{"formula": "OH-covered SiO₂ (0001) surface (α-quartz model) with 9.7 silanediol-type hydroxyls per nm², counted as OH", "case": "etch step (*O)2SiF(OH) + HF(g) + H2O(g) → (*O)SiF2(OH) + *OH + H2O(g) (HF breaking the Si-O back bond, with H2O as the proton's relay), cell area 1.44 nm²", "xc": "RPBE//r2SCAN+rVV10", "remark": "r2SCAN+rVV10 missed its lab check on barriers; a higher saddle may lie on the way; the saddle covers only a later part of the step", "activation barrier relative to the adsorbed state [eV]": 1.76, "apparent activation barrier relative to the separated reactants [eV]": 1.33}
{"formula": "Si(100)-(2×1) slab fully F-capped at the dimers, one F per dimer atom", "case": "etch step (*Si)SiF3 → *SiF + SiF2(g) (SiF2 leaving; once the site has reacted with 2 F2; Ge in place of one of the site's Si neighbours), cell area 1.18 nm²", "xc": "HSE06-D3(BJ)//r2SCAN+rVV10", "remark": "r2SCAN+rVV10 missed its lab check on barriers", "activation energy barrier [eV]": 2.29, "activation energy of the reverse reaction, measured from an intermediate [eV]": 0.09, "overall activation energy with desorption included, taken as the largest climb from any state to a later one [eV]": 2.59}
{"formula": "(0001) surface of β-Si₃N₄ bearing 6.0 Si-H bonds and 6.0 NH groups per square nanometer", "case": "reaction RuO4 → RuO4(H)* (in which the surface's Si-H bond parts, with what it took from the surface in brackets), supercell area of 1.50 nm²", "xc": "rev-vdW-DF2//r2SCAN+rVV10", "remark": "r2SCAN+rVV10 missed its lab check on barriers; an electron probably moves on adsorption; the path was followed in a higher electronic state", "activation energy from the adsorbed state [eV]": 0.40}
{"formula": "hydrogen-terminated Si(001)-2×1 surface", "case": "reaction GeCl2(g) + H* → GeHCl2* (insertion in a surface bond) at a surface Ge atom next to Ge, simulation cell of area 2.36 nm²", "xc": "r2SCAN+rVV10", "remark": "not checked against measurements", "energy barrier relative to the adsorbed reactants [eV]": 1.13, "transition state energy ETS referenced to the non-interacting reactants [eV]": 0.47, "ΔE‡_rev [eV]": 1.62, "overall kinetic barrier (largest E_later − E_earlier over all pairs of states) [eV]": 1.13}
{"formula": "a-HfO₂ (6.7 OH/nm²)", "case": "reaction O-H* + Hf(OtBu)4 → O-Hf(OtBu)3* + tBuOH (Hf(OtBu)4 = tetrakis(tert-butoxo)hafnium) at a full inhibitor layer of ethanol (bound by EtOH + OH* → C2H5O* + H2O; 5.9 per nm²), supercell area of 1.19 nm²", "xc": "HSE06-D3(BJ)//r2SCAN+rVV10", "remark": "not checked against measurements; a lower path may exist; crowded by its periodic images; from a constrained structure, not a true saddle; one patch of a glass that a learned potential made", "activation energy from the adsorbed state [eV]": 5.82}
{"formula": "H-passivated Ge(001)-(2×1) with −3.0% biaxial in-plane strain", "case": "reaction H* + H* → H2(g) (recombinative desorption; both atoms leave one Ge atom) with both atoms from the first of two neighbouring top atoms that aren't dimerised (GeH-H and GeH-H), surface supercell of 2.41 nm²", "xc": "r2SCAN+rVV10", "remark": "this method missed its lab check on barriers", "barrier height [eV]": 1.66, "energy barrier of the reverse surface reaction, from adsorbed products [eV]": 0.61}